Crystal	Case	Functional	Remark	Core-level N 1s binding-energy shift (relative to N bonded to 2 C and Hf in gaseous Hf(NEt2)4) [eV]
(101) surface of α-cristobalite SiO2 with a single-silanol density of 4.9 nm⁻²	N atom (in C12H29HfN3; bonded to 2 C and Hf; N-C 1.38 to 1.46 Å, N-Hf 2.10 Å) of the adsorbed product of the step O-Hf(NEt2)3* + H → O-Hf(NEt2)2(NEtCHMe)* + H2 (earlier: Hf(NEt2)4 binds at O-H and loses NEt2 as HNEt2), adsorbed at a surface density of 0.61 × 10¹⁴ per cm²	PBEsol ΔSCF on r2SCAN+rVV10 geometries	not checked against measurements; the product may have lower forms	0.92